{"formula": "ZrO2:(Nb,N) in the polar Pca2₁ phase, 6.25% cation-site Nb and 3.12% anion-site N", "case": "fully relaxed, one Zr30Nb2O62N2 SQS, uniform switching through the tetragonal P4_2/nmc structure", "xc": "r2SCAN", "remark": "the same calculation in r2SCAN+rVV10 missed its lab check; real films switch at far lower fields", "intrinsic coercive field for forward switching, from the steepest slope of the energy path [MV/cm]": 7.9, "intrinsic Ec from the steepest slope of the path (backward) [MV/cm]": 9.6}
{"formula": "polar orthorhombic (Pca21) Hf0.5Zr0.5O2 with Sc on 9.38% of the cation sites and V on 9.38% of the cation sites", "case": "stress-free, single Hf13Zr13Sc3V3O64 special quasirandom structure, collective polarization reversal through the Pbcm intermediate with oxygen crossing the cation planes", "xc": "r2SCAN", "remark": "the same calculation in r2SCAN+rVV10 missed its lab check; real films switch at far lower fields", "intrinsic coercive field for forward switching, from the steepest slope of the energy path [MV/cm]": 14.9, "intrinsic Ec from the steepest slope of the path (backward) [MV/cm]": 10.6}
{"formula": "Mg-substituted polar orthorhombic Hf0.5Zr0.5O2 with Mg on 6.25% of cation sites and 3.12% of the O sites vacant to compensate it", "case": "(001)-oriented film at -2% epitaxial strain, biaxial, one Hf15Zr15Mg2O62 special quasirandom structure, uniform switching through the Pbcm phase, oxygen ions passing through the cation planes", "xc": "LDA", "remark": "the same calculation in r2SCAN+rVV10 missed its lab check; real films switch at far lower fields", "intrinsic coercive field for forward switching, from the steepest slope of the energy path [MV/cm]": 24.5, "intrinsic Ec from the steepest slope of the path (backward) [MV/cm]": 14.4}
{"formula": "polar orthorhombic (Pca21) Hf0.5Zr0.5O2 with Ge on 6.25% of the cation sites and Ti on 6.25% of the cation sites", "case": "fully relaxed, one Hf14Zr14Ge2Ti2O64 SQS, uniform switching through the tetragonal P4_2/nmc structure", "xc": "LDA", "remark": "the same calculation in r2SCAN+rVV10 missed its lab check; real films switch at far lower fields", "intrinsic coercive field for forward switching, from the steepest slope of the energy path [MV/cm]": 8.9, "intrinsic Ec from the steepest slope of the path (backward) [MV/cm]": 9.6}
{"formula": "polar orthorhombic (Pca21) ZrO2 with Ba on 3.12% of the cation sites and W on 3.12% of the cation sites", "case": "mechanically free, single SQS configuration Zr30BaWO64, uniform polarization flip, spacer layers turn polar and polar layers turn into spacers", "xc": "PBEsol", "remark": "the same calculation in r2SCAN+rVV10 missed its lab check; real films switch at far lower fields", "intrinsic coercive field for forward switching, from the steepest slope of the energy path [MV/cm]": 7.5, "intrinsic Ec from the steepest slope of the path (backward) [MV/cm]": 7.6}
{"formula": "polar orthorhombic (Pca21) Hf0.5Zr0.5O2 with Sr on 6.25% of the cation sites and compensating vacancies on 3.12% of the O sites", "case": "(111) film at -2% biaxial strain, one quasi-random Hf15Zr15Sr2O62 cell, uniform polarization reversal with the polar and spacer layers swapping roles", "xc": "r2SCAN+rVV10", "remark": "this method missed its lab check; real films switch at far lower fields", "intrinsic coercive field for forward switching, from the steepest slope of the energy path [MV/cm]": 7.3, "intrinsic Ec from the steepest slope of the path (backward) [MV/cm]": 2.3}
{"formula": "wz-GaN:Be,Si with 16.7% Be and 16.7% Si as percentages of all cation sites", "case": "zero pressure, single Ga32Be8Si8N48 SQS realization, uniform (no nucleation or domain walls) switching through the layered hexagonal structure", "xc": "LDA", "remark": "the same calculation in r2SCAN+rVV10 missed its lab check; real films switch at far lower fields", "intrinsic coercive field for forward switching, from the steepest slope of the energy path [MV/cm]": 40.5, "intrinsic Ec from the steepest slope of the path (backward) [MV/cm]": 41.3}
{"formula": "wurtzite GaN with Zn on 16.7% of the cation sites and Ge on 16.7% of the cation sites", "case": "stress-free, one quasi-random Ga32Zn8Ge8N48 cell, uniform polarization reversal through the layered hexagonal structure", "xc": "r2SCAN+rVV10", "remark": "this method missed its lab check; real films switch at far lower fields", "intrinsic coercive field for forward switching, from the steepest slope of the energy path [MV/cm]": 40.7, "intrinsic Ec from the steepest slope of the path (backward) [MV/cm]": 40.5}
{"formula": "Y-substituted polar orthorhombic HfO2 with Y on 6.25% of cation sites and 1.56% of the O sites vacant to compensate it", "case": "(001)-oriented film at -3% epitaxial strain, biaxial, one Hf30Y2O63 special quasirandom structure, uniform switching through the Pbcm phase, oxygen ions passing through the cation planes", "xc": "r2SCAN+rVV10", "remark": "this method missed its lab check; real films switch at far lower fields", "intrinsic coercive field for forward switching, from the steepest slope of the energy path [MV/cm]": 19.4, "intrinsic Ec from the steepest slope of the path (backward) [MV/cm]": 18.5}
{"formula": "wz-ZnO:Na,Ga with 16.7% Na and 16.7% Ga as percentages of all cation sites", "case": "zero pressure, single Zn32Na8Ga8O48 SQS realization, uniform (no nucleation or domain walls) switching through the layered hexagonal structure", "xc": "LDA", "remark": "the same calculation in r2SCAN+rVV10 missed its lab check; real films switch at far lower fields", "intrinsic coercive field for forward switching, from the steepest slope of the energy path [MV/cm]": 14.7, "intrinsic Ec from the steepest slope of the path (backward) [MV/cm]": 14.8}
{"formula": "polar orthorhombic (Pca21) Hf0.5Zr0.5O2 with Sc on 6.25% of the cation sites and W on 3.12% of the cation sites", "case": "fully relaxed, one Zr15Hf14Sc2WO64 SQS, uniform switching through the tetragonal P4_2/nmc structure", "xc": "LDA", "remark": "the same calculation in r2SCAN+rVV10 missed its lab check; real films switch at far lower fields", "intrinsic coercive field for forward switching, from the steepest slope of the energy path [MV/cm]": 13.9, "intrinsic Ec from the steepest slope of the path (backward) [MV/cm]": 14.1}
{"formula": "polar orthorhombic (Pca21) ZrO2 with Al on 6.25% of the cation sites and H on 3.12% of the anion sites", "case": "stress-free, one quasi-random Zr30Al2O62H2 cell, uniform polarization reversal with oxygen crossing the cation planes, through Pbcm", "xc": "r2SCAN", "remark": "the same calculation in r2SCAN+rVV10 missed its lab check; real films switch at far lower fields", "intrinsic coercive field for forward switching, from the steepest slope of the energy path [MV/cm]": 14.9, "intrinsic Ec from the steepest slope of the path (backward) [MV/cm]": 15.5}